First-principles data

MnVCl4 (Imma) | r²SCAN+U | Curie–Weiss θ: -51 K
BaB4Se7 (Pmn21) | DFT-r2SCAN | B/G ratio: 1.31 | longitudinal sound velocity vL: 4.70 km/s | transverse sound velocity: 2.89 km/s | average acoustic velocity: 3.19 km/s | Debye characteristic temperature: 351 K | κph,min: 0.79 W m-1 K-1
CaCu2In2 (C2/m) | DFT-r2SCAN | mean Bader charge on calcium atoms: 1.41 e | mean Bader charge on copper atoms: -0.57 e | mean Bader charge on indium atoms: -0.14 e
Mo2O4(P2O7) (Pnma) | DFT-r2SCAN | mean Bader charge on molybdenum atoms: 2.86 e | mean Bader charge on phosphorus atoms: 3.92 e | mean Bader charge on oxygen atoms: -1.23 e